{"compound": "Y2FeCrO6", "space_group": "P2_1/c", "method": "r²SCAN", "compression modulus [GPa]": 200}